Calculated properties

Calculations on Bi3Li4SbSr4 (I4mm, no. 107) with PET-MAD-S 1.6 (machine-learned potential) yield a Hill-averaged shear modulus G_H of 25.84 GPa, a Young's modulus (Voigt–Reuss–Hill average) of 60.12 GPa, a largest normal-mode wavenumber at the simulation cell's Brillouin-zone center of 337.6 cm⁻¹, an enthalpy of mixing ΔH_mix from the P4/nmm end members LiSrBi and LiSrSb of 0.865 meV atom⁻¹, a Poisson's ratio (Hill) of 0.163 and a polycrystalline P-wave velocity of 3.450 km/s.
Calculations on TiNb5Rh4Cu4Al2 (Fmm2) with PET-OMAD-S (machine-learned potential) yield a Hill-averaged shear modulus G_H of 46.66 GPa, a Young's modulus (Voigt–Reuss–Hill average) of 128.4 GPa, a largest normal-mode wavenumber at the simulation cell's Brillouin-zone center of 312.0 cm⁻¹, an enthalpy of mixing ΔH_mix from the Pmm2 end members Ti3Rh2Cu2Al and Nb3Rh2Cu2Al of -4.877 meV atom⁻¹, a Poisson's ratio (Hill) of 0.376 and a polycrystalline P-wave velocity of 5.193 km/s.
With PET-OMat-S (machine-learned potential), we obtain for Al3Ge2NiRu4 (C2/m, no. 12) a Hill-averaged shear modulus G_H of 94.38 GPa, a Young's modulus (Voigt–Reuss–Hill average) of 243.6 GPa, a largest normal-mode wavenumber at the simulation cell's Brillouin-zone center of 350.1 cm⁻¹, an enthalpy of mixing ΔH_mix from the C2/m end members Ru4NiGe5 and Ru4NiAl5 of -59.25 meV atom⁻¹, a Poisson's ratio (Hill) of 0.291 and a polycrystalline P-wave velocity of 6.114 km/s.
With PET-OMat-S (machine-learned potential), we obtain for Ni4PdSc (F-43m, no. 216) a Hill-averaged shear modulus G_H of 76.82 GPa, a Young's modulus (Voigt–Reuss–Hill average) of 198.4 GPa, a second-order elastic constant C11 of 249.4 GPa, a second-order elastic constant C12 of 113.2 GPa, a second-order elastic constant C44 of 83.23 GPa and a Poisson's ratio (Hill) of 0.291.
With PET-OMat-S (machine-learned potential), we obtain for Cu2MnSiS4 (I-42m) a Hill-averaged shear modulus G_H of 32.76 GPa, a Young's modulus (Voigt–Reuss–Hill average) of 86.46 GPa, a second-order elastic constant C11 of 108.9 GPa, a second-order elastic constant C12 of 72.73 GPa, a second-order elastic constant C13 of 61.85 GPa and a second-order elastic constant C33 of 108.2 GPa.
Calculations on Co4Hf3Si4V (Pm, no. 6) with SevenNet-0 (machine-learned potential) yield a Hill-averaged shear modulus G_H of 54.84 GPa, a Young's modulus (Voigt–Reuss–Hill average) of 150.4 GPa, a largest normal-mode wavenumber at the simulation cell's Brillouin-zone center of 408.2 cm⁻¹, an enthalpy of mixing ΔH_mix from the Pnma end members HfCoSi and VCoSi of 3.282 meV atom⁻¹, a Poisson's ratio (Hill) of 0.372 and a polycrystalline P-wave velocity of 5.366 km/s.
Calculations on BaCu2Rh (R3m, no. 160) with PET-OMat-S (machine-learned potential) yield a Hill-averaged shear modulus G_H of 21.82 GPa, a Young's modulus (Voigt–Reuss–Hill average) of 58.21 GPa, a second-order elastic constant C11 of 133.9 GPa, a second-order elastic constant C12 of 59.14 GPa, a second-order elastic constant C13 of 16.34 GPa and a second-order elastic constant C33 of 95.38 GPa.
Calculations on Ga8SSe2Te5 (Pm, no. 6) with PET-OMAD-S+D3(BJ) (machine-learned potential) yield a Hill-averaged shear modulus G_H of 19.73 GPa, a Young's modulus (Voigt–Reuss–Hill average) of 49.72 GPa, a largest normal-mode wavenumber at the simulation cell's Brillouin-zone center of 308.8 cm⁻¹, an enthalpy of mixing ΔH_mix from the Pm end members Ga8Te5Se3 and Ga8Te5S3 of 1.747 meV atom⁻¹ and a Poisson's ratio (Hill) of 0.260.
Calculations on AsBaCaP (P3m1, no. 156) with HSE06 hybrid DFT yield a Hill-averaged shear modulus G_H of 26.98 GPa, a Young's modulus (Voigt–Reuss–Hill average) of 67.21 GPa, an enthalpy of mixing ΔH_mix from the P-6m2 end members BaCaAs2 and BaCaP2 of 8.488 meV atom⁻¹, a Poisson's ratio (Hill) of 0.245, a polycrystalline P-wave velocity of 4.532 km/s and a transverse elastic wave velocity in the polycrystal of 2.633 km/s.
With MACE-MPA-0 (machine-learned potential), we obtain for Ga3Pt3Sc (R-3, no. 148) a Hill-averaged shear modulus G_H of 45.17 GPa, a Young's modulus (Voigt–Reuss–Hill average) of 120.7 GPa, a second-order elastic constant C11 of 185.2 GPa, a second-order elastic constant C12 of 86.99 GPa, a second-order elastic constant C13 of 93.69 GPa and a second-order elastic constant C33 of 184.3 GPa.
Calculations on TaVIrCo2 (Cmmm) with PET-OMat-S (machine-learned potential) yield a Hill-averaged shear modulus G_H of 90.60 GPa, a Young's modulus (Voigt–Reuss–Hill average) of 241.1 GPa, a largest normal-mode wavenumber at the simulation cell's Brillouin-zone center of 335.4 cm⁻¹, an enthalpy of mixing ΔH_mix from the P4/mbm end members Ta2IrCo2 and V2IrCo2 of 23.01 meV atom⁻¹, a Poisson's ratio (Hill) of 0.331 and a polycrystalline P-wave velocity of 5.139 km/s.
With PET-OMAD-S (machine-learned potential), we obtain for CaSnN2 (R-3m) a Hill-averaged shear modulus G_H of 93.29 GPa, a Young's modulus (Voigt–Reuss–Hill average) of 231.5 GPa, a second-order elastic constant C11 of 293.8 GPa, a second-order elastic constant C12 of 97.89 GPa, a second-order elastic constant C13 of 70.53 GPa and a second-order elastic constant C33 of 276.5 GPa.
With SevenNet-0 (machine-learned potential), we obtain for Al5Co8InMn2 (P2/m, no. 10) a Hill-averaged shear modulus G_H of 58.74 GPa, a Young's modulus (Voigt–Reuss–Hill average) of 157.4 GPa, a largest normal-mode wavenumber at the simulation cell's Brillouin-zone center of 314.1 cm⁻¹, an enthalpy of mixing ΔH_mix from the R-3m end members MnCo4In3 and MnCo4Al3 of 26.94 meV atom⁻¹, a Poisson's ratio (Hill) of 0.340 and a polycrystalline P-wave velocity of 5.816 km/s.
Calculations on V4Co5 (I4/mmm) with SevenNet-0 (machine-learned potential) yield a Hill-averaged shear modulus G_H of 56.05 GPa, a Young's modulus (Voigt–Reuss–Hill average) of 153.5 GPa, a second-order elastic constant C11 of 324.2 GPa, a second-order elastic constant C12 of 81.35 GPa, a second-order elastic constant C13 of 176.8 GPa and a second-order elastic constant C33 of 244.9 GPa.
With PET-OMat-S (machine-learned potential), we obtain for IrTi2Zr (Ama2, no. 40) (remark: doubtful: the cell is unstable against strain in DFT) a Hill-averaged shear modulus G_H of 28.78 GPa, a Young's modulus (Voigt–Reuss–Hill average) of 81.30 GPa, a Poisson's ratio (Hill) of 0.412, a polycrystalline P-wave velocity of 4.589 km/s, a transverse elastic wave velocity in the polycrystal of 1.772 km/s and a θ_D^el of 231.9 K.
With optB88-vdW, we obtain for Ba2OP2Sr2 (I4/mmm, no. 139) a Hill-averaged shear modulus G_H of 31.73 GPa, a Young's modulus (Voigt–Reuss–Hill average) of 78.82 GPa, a second-order elastic constant C11 of 109.7 GPa, a second-order elastic constant C12 of 25.11 GPa, a second-order elastic constant C13 of 23.37 GPa and a second-order elastic constant C33 of 96.22 GPa.
Calculations on Ag8Cu (C2/m, no. 12) with SevenNet-0 (machine-learned potential) yield a Hill-averaged shear modulus G_H of 16.60 GPa, a Young's modulus (Voigt–Reuss–Hill average) of 46.98 GPa, a Poisson's ratio (Hill) of 0.415, a polycrystalline P-wave velocity of 3.418 km/s, a transverse elastic wave velocity in the polycrystal of 1.301 km/s and a θ_D^el of 169.5 K.
With EAM (force field), we obtain for Al2Mo3W3 (R32, no. 155) a Hill-averaged shear modulus G_H of 111.6 GPa, a Young's modulus (Voigt–Reuss–Hill average) of 293.9 GPa, a second-order elastic constant C11 of 409.3 GPa, a second-order elastic constant C12 of 188.0 GPa, a second-order elastic constant C13 of 206.1 GPa and a second-order elastic constant C33 of 389.6 GPa.
With MACE-MPA-0 (machine-learned potential), we obtain for Fe2Ir (C2/m, no. 12) a Hill-averaged shear modulus G_H of 73.81 GPa, a Young's modulus (Voigt–Reuss–Hill average) of 194.6 GPa, a Poisson's ratio (Hill) of 0.319, a polycrystalline P-wave velocity of 4.598 km/s, a transverse elastic wave velocity in the polycrystal of 2.373 km/s and a θ_D^el of 337.9 K.
With PET-OMAD-S (machine-learned potential), we obtain for Au4Cu2LiZn2 (C2/m, no. 12) a Hill-averaged shear modulus G_H of 32.79 GPa, a Young's modulus (Voigt–Reuss–Hill average) of 90.56 GPa, a largest normal-mode wavenumber at the simulation cell's Brillouin-zone center of 414.2 cm⁻¹, an enthalpy of mixing ΔH_mix from the C2/m end members Au4Cu2Zn3 and Au4Cu2Li3 of -11.72 meV atom⁻¹, a Poisson's ratio (Hill) of 0.381 and a polycrystalline P-wave velocity of 3.561 km/s.
Calculations on Sr2BiI (R-3m) with PET-MAD-S 1.6 (machine-learned potential) yield a Hill-averaged shear modulus G_H of 14.23 GPa, a Young's modulus (Voigt–Reuss–Hill average) of 34.96 GPa, a second-order elastic constant C11 of 43.55 GPa, a second-order elastic constant C12 of 12.83 GPa, a second-order elastic constant C13 of 12.54 GPa and a second-order elastic constant C33 of 31.93 GPa.
With MACE-MPA-0+D3(BJ) (machine-learned potential), we obtain for GaIn5S3Se3 (Cm, no. 8) a Hill-averaged shear modulus G_H of 17.40 GPa, a Young's modulus (Voigt–Reuss–Hill average) of 43.56 GPa and a Poisson's ratio (Hill) of 0.252.
Calculations on Fe2Ni5 (C2/m) with EAM (force field) yield a Hill-averaged shear modulus G_H of 124.9 GPa, a Young's modulus (Voigt–Reuss–Hill average) of 321.1 GPa, a Poisson's ratio (Hill) of 0.286, a polycrystalline P-wave velocity of 6.755 km/s, a transverse elastic wave velocity in the polycrystal of 3.700 km/s and a θ_D^el of 560.2 K.
Calculations on Nb5Rh (P2/m, no. 10) with MACE-MPA-0 (machine-learned potential) yield a Hill-averaged shear modulus G_H of 53.76 GPa, a Young's modulus (Voigt–Reuss–Hill average) of 148.7 GPa, a Poisson's ratio (Hill) of 0.384, a polycrystalline P-wave velocity of 5.617 km/s, a transverse elastic wave velocity in the polycrystal of 2.442 km/s and a θ_D^el of 316.8 K.